crystal	symmetry	case	functional	remark	result
individual Al ad-atom on Al(111) whose topmost layer has one in four atoms replaced by Mg	-	-	DFT (PBEsol)	not checked against measurements; the added element's arrangement is assumed	hopping diffusion barrier in the easiest direction 0.645 eV; barrier for exchange with a surface atom 0.740 eV
ordered Mg0.5Zn0.5O	Pmc2_1, #26	substitutional Ca on the Mg site (CaMg), chemically ordered alloy	DD-RSH-CAM	-	emission width at 300 K (electron capture at charge +1) 0.67 eV
H-decorated V_O near the interface between the (001) face of monoclinic HfO2 and amorphous SiO2	-	0.2 Å from interface 1 in m-HfO2	HSE06 hybrid DFT	one site in one model; not checked against measurements	binding energy (positive if bound) relative to interstitial H 3.2 Å into the amorphous SiO2 (Fermi level at the CBM of monoclinic HfO2) 0.98 eV
surface SiH3N(CH3)2 splitting into N(CH3)2 and SiH3, all adsorbed, on Co/Si-terminated CoSi(100) precovered with 8.5 Cl per nm²	-	in-plane cell area 1.17 nm²	harmonic transition-state theory on RPBE//rev-vdW-DF2	the surface itself rearranges; the layer rearranges into a higher form than its reference, and a lower one may exist; a lower path, on which other bonds change too, may exist; only an estimate, as no saddle converged; may be too fast, as any rise to the separated fragments isn't counted	log10 of the reaction probability per collision from the gas (300 °C, if the layer doesn't block it) -57.3
non-crystalline In-Ga oxide of metal composition In:Ga = 1:2	-	Ga atom (bonded to 5 O; to 6 O without the defect; 2.33 Å from the defect) at an O vacancy holding two H (charge +2; as one H on metal and a hydroxyl; the missing O was bonded to 3 Ga; nearest metals Ga at 2.0 Å, Ga at 2.1 Å, Ga at 2.3 Å, Ga at 2.8 Å and Ga at 3.1 Å)	LAK on r2SCAN geometries	such values missed their lab check; a learned potential made the glass	quadrupole coupling C_Q of ⁷¹Ga -16.9 MHz
splitting of surface-bound Mo(NH2)I4 into surface-bound Mo(NH2)I3 and one iodine adatom on the (001) face of beta-Mo2N terminated by molybdenum and nitrogen	-	-	harmonic transition-state theory on r2SCAN+rVV10//rev-vdW-DF2	the same calculation in rev-vdW-DF2 missed its lab check on barriers; the program warned about an electronic state; close to its periodic image, so may depend on the cell's size; may include the slab's own magnetism; no saddle, as the path falls straight to the products	log10 of the backward rate constant in s⁻¹ (300 °C, per site at unit coverages) 1.1
gas-phase protolysis NbH3Cp2 + CH3OH → NbH2(CH3O)Cp2 + H2	-	-	transition-state theory with Eckart tunneling on ωB97M-V//ωB97X-D3(BJ)	this method missed its lab check on rates	log10 of the rate constant in cm³ molecule⁻¹ s⁻¹ (100 °C, high-pressure limit) -35.7; log10 of the rate constant in cm³ molecule⁻¹ s⁻¹ (200 °C, high-pressure limit) -31.2; log10 of the rate constant in cm³ molecule⁻¹ s⁻¹ (300 °C, high-pressure limit) -28.2; log10 of the rate constant in cm³ molecule⁻¹ s⁻¹ (400 °C, high-pressure limit) -26.0
Na/Al co-doped zinc-blende ZnO (8.33% Na and 8.33% Al, as fractions of cation sites)	-	zero pressure, one Zn40Na4Al4O48 SQS	r2SCAN+rVV10	-	effective coordination number of O 3.7; mean bond length of O 1.945 Å